Calculated properties

PBEsol on HSE06 geometries run on Al2O3/In0.5Ga0.5As(001) stack (cation-terminated substrate), Ga dangling bond (backed by two As and one O) with added F (charge 0; 0.1 Å into the In0.5Ga0.5As from the interface; nearest its centre are F at 0.9 Å, Ga at 0.9 Å and O at 2.4 Å) in a stack (remark: atoms' shifts narrowly missed their lab check; one small model of the interface; the alloy is an ordered stand-in) finished: initial-state Ga 2p binding-energy shift caused by the defect (one atom 0.9 Å from the defect's centre) = -0.08 eV, initial-state O 1s binding-energy shift caused by the defect (one atom 2.4 Å from the defect's centre) = 0.07 eV, initial-state As 3d binding-energy shift caused by the defect (one atom 2.8 Å from the defect's centre) = 0.05 eV, initial-state As 3d binding-energy shift caused by the defect (one atom 2.9 Å from the defect's centre) = 0.05 eV, initial-state O 1s binding-energy shift caused by the defect (one atom 3.2 Å from the defect's centre) = -0.10 eV, initial-state Al 2p binding-energy shift caused by the defect (one atom 3.2 Å from the defect's centre) = 0.00 eV
DD-RSH-CAM run on monoclinic ZrO2 (space group P21/c), Be on Zr's site (remark: this charge state isn't settled) finished: displacement of the Be atom from the lattice site (charge +2) = 1.14 Å
r²SCAN on HSE06 geometries run on aluminum nitride, defect pair of the N self-interstitial and Ga replacing Al, charge +1, spin 1, about Cs symmetry, nucleus: Al with 4 N at 1.85 to 1.90 Å, 1.9 Å from the atom with the most spin (remark: the isotropic part lacks core polarization) finished: isotropic ²⁷Al hyperfine coupling a = 22.0 MHz, axial ²⁷Al hyperfine coupling b (A∥ = a + 2b) = 4.12 MHz
r2SCAN run on amorphous gallium-zinc oxide (1:2 Ga:Zn), O atom (bonded to 1 Ga and 2 Zn at 1.85 to 1.92 Å), non-defective cell, melt-quench realization 6 (remark: such values missed their lab check; a learned potential made the glass) finished: quadrupole coupling C_Q of ¹⁷O = 4.60 MHz, field-gradient asymmetry η = 0.41
r2SCAN run on O vacancy with added H near the amorphous SiO2/amorphous InGaZnO4 interface, depth in a-SiO2 = 5.6 Å, relative to interface 2 (remark: one site in one model; shallow levels aren't counted; the passivant doesn't stay bonded at the defect) finished: stable charge with the Fermi level at the VBM of amorphous InGaZnO4 = 3 e, stable charge with the Fermi level at the CBM of amorphous InGaZnO4 = 1 e
ωB97M-V/SMD//B3LYP-D4 run on the second transition state in the aqueous cleavage of the Si-O bond of Si(CH3)(OH)2-OSi(OH)3 (a cluster model of a low-k organosilicate) by HF with H3PO4, 3 further explicit waters, etchant at 1 mol/L, its parts already together, associative path; at this point: Si-O breaks and H transfer finished: Si-O Wiberg bond order (bond to the leaving group) = 0.38, intrinsic atomic orbital charge on the central Si = 1.84 e, intrinsic atomic orbital charge on the leaving O = -0.92 e
PBEsol run on Ru self-interstitial diffusion along the Σ3 (112)[1-10] symmetric tilt GB in CsCl-type RuAl (remark: not checked against measurements; the defect's lowest form includes an antisite, and might come apart) finished: migration barrier (along [1-10]) = 0.53 eV, migration barrier (along [11-1]) = 1.17 eV, migration barrier in the easiest direction minus the bulk's = 0.46 eV, migration barrier in the easiest direction minus the bulk's, plus the segregation energy = -0.80 eV
transition-state theory on HSE06-D3(BJ)//r²SCAN+rVV10 with a ωB97M-V cluster correction run on hydroxylated α-cristobalite SiO2(101) (single silanols, 4.9 OH/nm²), reaction O-Ge(OEt)3* + NH3 → O-Ge(NH2)(OEt)2* + EtOH (co-reactant's ligand exchange; following O-H* + Ge(OEt)4 → O-Ge(OEt)3* + EtOH; the grafted Ge is bonded to one O of the surface), cell area 1.63 nm² (remark: r2SCAN+rVV10 missed its lab check on barriers; a higher saddle may lie on the way; the products lie above the transition state) finished: log10 of the rate constant of crossing the barrier in s⁻¹ (from the adsorbed state, 300 °C) = 3.5, log10 of the rate constant of crossing the barrier in s⁻¹ (from the adsorbed state, 400 °C) = 4.6
PBEsol on r²SCAN geometries run on NbSi2 (space group P6222), Cr migration by the vacancy mechanism, on Nb's site, paired with a vacancy of Nb, rich limits set by the pure elements or spontaneous vacancies, ignoring other compounds (remark: the same calculation in r2SCAN missed its lab check; an upper bound; diffusion in real samples may be far faster) finished: activation energy of diffusion with equilibrium vacancies (Nb-rich) = 8.57 eV, activation energy of diffusion with equilibrium vacancies (Si-rich) = 6.59 eV
r²SCAN+rVV10 run on hydroxylated α-Al2O3(0001) termination with 15.3 μ-OH/nm², Si atom (in a molecule with no bond to the surface; bonded to N and 3 C) of intact adsorbed trimethyl(pyrrolidino)silane, coverage 0.73 × 10¹⁴ cm⁻² finished: bond length Si-N = 1.75 Å, shortest bond length Si-C = 1.86 Å, longest bond length Si-C = 1.88 Å, height above the adsorbate-free surface's top heavy atom = 3.7 Å
PBEsol run on B at the (114)[1-10] Σ9 STGB of fcc Rh, GB solute coverage = 0.82 atoms nm⁻² (remark: the same calculation in r2SCAN missed its lab check) finished: segregation energy from its most stable site in bulk Rh (negative if bound) (most stable site) = -0.65 eV
HSE06 ΔSCF on r²SCAN+rVV10 geometries run on amorphous Si2N2O with surface densities of 1.7 NH2, 3.4 OH and 3.4 NH per nm², C atom (in C5HF6O2, which has no bond to the surface; bonded to 3 F and C; one of 2 alike) of reacted hexafluoroacetylacetone (enol) (split into C5HF6O2 (with no bond to the surface) and H (on N)), coverage 0.85 × 10¹⁴ cm⁻² (remark: not checked against measurements; one small patch, and a learned potential made the glass; the surface is metastable, as it has a lower form; other products may be lower) finished: core-level C 1s binding-energy shift (relative to C bonded to 3 F and C in gaseous Hhfac, a mean over 2 such atoms) = -2.41 eV
harmonic transition-state theory on RPBE//rev-vdW-DF2 run on adsorbed SiH2Cl2 → adsorbed SiH2Cl + adsorbed Cl on Ni/Si-terminated NiSi(111) bearing 0.6 iPr-dad ligands per nm², 1.54 nm² cell, iPr-dad: 1,4-diisopropyl-1,4-diazabutadiene (remark: the path may rise further; only an estimate, as no saddle converged; the reactant is unbound in this method, so this means little) finished: log10 of the forward rate constant in s⁻¹ (200 °C) = 8.1, log10 of the forward rate constant in s⁻¹ (300 °C) = 8.7, log10 of the forward rate constant in s⁻¹ (400 °C) = 9.2
optB88-vdW//rev-vdW-DF2 run on atomic H adsorbed on Ni-terminated δ-Ni2Si(100) (axes b < a < c) precovered with 22.9 Ni per nm², supercell area of 1.05 nm² (remark: the same calculation in rev-vdW-DF2 missed its lab check on clean surfaces) finished: formation energy (against H2(g)) = -0.42 eV, change in adsorption energy from the clean surface (positive if weaker) = -0.20 eV
RPBE//r²SCAN+rVV10 run on GaN(10-10) surface with one terminal Ga-F bond per top-layer Ga and one terminal N-H bond per top-layer N, etch step *NH + HI(g) → I (on 1 Ga) + *NH-H (HI splitting its H-I bond), cell area 0.99 nm² (remark: not checked against measurements) finished: adsorption energy before reaction (negative if bound) = 0.03 eV, reaction energy (from the separated reactants to the product) = 1.70 eV
r²SCAN ΔSCF on r²SCAN+rVV10 geometries run on hydroxylated wurtzite ZnO(0001), with 5.6 bridging OH per nm², O atom (in HO2; bonded to O, and to Zn of the surface; accepting an H bond from O) of reacted H2O2 (split into HO2 (on Zn) and H (on O)), coverage 0.92 per nm² (remark: the slab has an unscreened polarization field; the slab's own field lowers the top's lines by roughly 0.2 eV against the substrate's; other products may be lower; less sure, as electrons probably drifted into a level that the hole pulls down) finished: core-level O 1s binding energy (from the vacuum level of the adsorbate-free surface, calibrated to one measured line) = 534.68 eV, core-level O 1s binding-energy shift (relative to the substrate's own line) = 1.41 eV
r2SCAN run on amorphous indium-gallium oxide (2:1 In:Ga), O atom (bonded to 5 In; 2.97 Å from the defect) at interstitial H (charge +1; as a hydroxyl; nearest metals Ga at 2.6 Å, In at 2.7 Å, In at 2.8 Å, In at 2.8 Å and Ga at 3.1 Å) (remark: such values missed their lab check; a learned potential made the glass) finished: quadrupole coupling C_Q of ¹⁷O = 2.61 MHz, field-gradient asymmetry η = 0.21
ωB97M-V/SMD//B3LYP-D4 with no outer waters run on formation of [Hf(C5H7NO4)(OH)2(H2O)2] from [Hf(OH)4(H2O)2] and C5H9NO4 in aqueous solution with release of 2 H2O, ligand, in any protonation state: L-glutamate (remark: not checked against measurements, and ωB97M-V/SMD's mean absolute error on binding constants is 9.3 log units) finished: log10 of the equilibrium constant at 25 °C = 9.5, standard Gibbs energy of reaction at 25 °C = -54.1 kJ/mol
PBEsol ΔSCF on r²SCAN+rVV10 geometries run on bare, unpassivated (111) Cu2O, C atom (in CH3; bonded to 3 H, and to O of the surface) of reacted AlMe2Cl (split into CH3AlCl (on Cu and O) and CH3O (with O from the slab, with no bond to the surface)), coverage 0.81 × 10¹⁴ cm⁻² (remark: not checked against measurements; another termination may be more stable; the surface is metastable, as it has a lower form; other products may be lower; less sure, as electrons probably drifted into a level that the hole pulls down) finished: core-level C 1s binding-energy shift (relative to C bonded to 3 H and Al in gaseous AlMe2Cl) = 1.60 eV
r2SCAN run on amorphous indium-zinc oxide (1:3 In:Zn), In atom (bonded to 5 O and 1 H; to 5 O without the defect; 2.22 Å from the defect) at interstitial H (charge -1; as H on metal; nearest metals Zn at 1.6 Å, Zn at 1.9 Å, In at 2.2 Å, Zn at 3.0 Å and Zn at 3.1 Å) (remark: such values missed their lab check, which had only other elements; a learned potential made the glass; usually not the lowest form at this charge) finished: quadrupole coupling C_Q of ¹¹⁵In = 254 MHz, field-gradient asymmetry η = 0.40
r2SCAN run on amorphous In-Ga oxide (In:Ga = 1:5), O atom (bonded to 1 In and 2 Ga; 2.64 Å from the defect) at an O vacancy holding one H (charge +1; as H on metal; the missing O was bonded to 1 In and 2 Ga; nearest metals Ga at 1.7 Å, In at 2.1 Å, Ga at 2.3 Å, Ga at 3.2 Å and Ga at 3.4 Å) (remark: not checked against measurements; a learned potential made the glass; without the cell's charged background, about 0.2 eV higher per unit of positive charge; with the core hole its sign may differ) finished: initial-state O 1s binding-energy shift (relative to its element's mean in the defect-free film) = 0.64 eV, initial-state O 1s binding-energy shift (relative to the same atom without the defect) = 0.10 eV
HSE06 run on monoclinic hafnium oxide, defect pair of Sr replacing Hf and C replacing O, lowest formation energy configuration for each q (remark: the supercell may bias an open shell's anisotropy; not checked against measurements) finished: slope of the formation energy with tensile biaxial strain in the (001) plane (charge -1, Fermi level at the valence band top) = -411 meV/%, slope of the formation energy with tensile strain under uniaxial stress along [100] (charge -1, Fermi level at the valence band top) = -197 meV/%
transition-state theory on r²SCAN+rVV10 run on bare Si(100) surface, p(2×2) buckled-dimer reconstruction, reaction SiH2Cl2 → SiH2Cl* + Cl* (dissociative adsorption), cell area 1.18 nm² (remark: this method missed its lab check on barriers; a barrierless path may exist) finished: log10 of the rate constant of crossing the barrier in s⁻¹ (from the adsorbed state, 400 °C) = 11.3
LAK with a full core hole on r²SCAN geometries run on non-crystalline Ga2O3, O atom (neighbours Ga at 1.84 Å (which has 4 O), Ga at 1.86 Å (5 O), Ga at 2.04 Å (5 O)), melt-quench model no. 5, without defects, 1 eV smearing, energy calibration from the experimental ZnO peak position (remark: not checked against measurements; a learned potential made the glass) finished: peak cross-section of the O K-edge absorption (1st of 3 peaks) = 1.38 Mb, peak cross-section of the O K-edge absorption (2nd of 3 peaks) = 0.75 Mb, peak cross-section of the O K-edge absorption (3rd of 3 peaks) = 0.67 Mb